Computed values

Crystal & Space group & System & Theory & Remark & Result \\
\hline
pristine (111) facet of Cu & - & ordered monolayer of the thiol C4H10S (R-SH → RS* + ½ H2, R = butyl), surface density 3.64 molecules per nm², 1 in each cell & optB88-vdW on rev-vdW-DF2 geometries & this kind of calculation missed its lab check; without the metal adatoms that real thiolates bind; such changes were mostly too negative; noisy by about 0.05 eV & Φ_coated − Φ_uncoated -0.95 eV \\
amorphous SiO2 with 4.1 OH per nm² & - & reaction O-H* + SiCl4 → O-SiCl3* + HCl (first ligand exchange), 1.45 nm² cell & r2SCAN+rVV10 & not checked against measurements; one patch of a glass that a learned potential made & ΔE_ads before reaction (negative if bound) -0.60 eV; energy of the separated products relative to the separated reactants -0.32 eV; E_rxn at the most stable site found (separated products vs. separated reactants) -0.61 eV; energy change from separated reactants to products still adsorbed on the surface -0.69 eV; energy of desorption of the gaseous product 0.37 eV \\
B–F bond scission in adsorbed BF on Mo(321) with a B precoverage of 23.4 × 10^14 cm⁻² & - & periodic surface cell of 1.11 square nanometres & rev-vdW-DF2 & the layer has a lower arrangement that the search missed & B-F separation at the saddle point for the dissociating bond 1.91 Å; imaginary frequency of the transition state (magnitude, rigid slab) 57 cm-1; net adsorbate charge at the transition state from Bader analysis -0.97 e; zero-point energy correction to the forward activation energy -0.03 eV \\
LiRhIn2 & Fm-3m & monocrystalline with (001) top facet, current flow along [110], zero surface specularity & r2SCAN + a Boltzmann size-effect model & not checked against measurements; its bulk resistivity comes from a calculation that missed its lab check & film resistivity ρ at t = 5 nm, T = 295 K 18.7 micro-ohm cm; film resistivity ρ at t = 10 nm, T = 295 K 13.9 micro-ohm cm; film resistivity ρ at t = 20 nm, T = 295 K 11.2 micro-ohm cm \\
clean (110) surface of tungsten & - & reaction IMe → C5H7N2* + H* (by C-H scission; IMe = 1,3-dimethylimidazol-2-ylidene), 1.13 nm² periodic slab model & optB88-vdW//r2SCAN+rVV10 & not checked against measurements & annealed-surface reaction energy, separated reactants to adsorbed products -3.58 eV \\
Fe⁻ production from gas-phase FeCl by electron attachment with Cl atom loss & - & - & r2SCAN-D4//ωB97X-D3(BJ) & not checked against measurements; a ground state's spin is unsure & thermochemical threshold Eth(0 K) 3.43 eV \\
fcc Ir(111) roughened by a half-monolayer strip of its own atoms between two straight steps & - & terraces ~14.1 Å wide, 77 Å² lateral cell & LAK + Boltzmann transport & the same calculation in r2SCAN missed its lab check & 1 - p (0 for a specular surface) 0.720; Δρ·d per surface, thick-film limit, averaged over current directions 4.26 μΩ cm nm; surface-induced resistivity increment times thickness, Δρs·d, per surface (thick film, step-parallel transport along [10-1]) 3.54 μΩ cm nm; thick-film resistivity increase times thickness per surface for current along [1-21], perpendicular to the steps 4.98 μΩ cm nm \\
aqueous oxidation of the Si-H bond of SiH(SiH3)2-H (a cluster model of silicon) by H2O2 with HCl & - & 3 additional explicit water molecules, 1 M preassociated etchant, single-step oxidation & ωB97M-V/SMD//B3LYP-D4 & this method missed its lab check; the change with temperature is unreliable; probably too high, as this functional overestimates saddles with a long O-O bond & overall free-energy barrier ΔG‡ (80 °C, largest climb from the reactants or any earlier minimum) 149.2 kJ mol⁻¹; base-10 logarithm of the per-bond Eyring rate in s⁻¹ at 80 °C and a pre-associated etchant concentration of 1 mol L⁻¹ -9.2 \\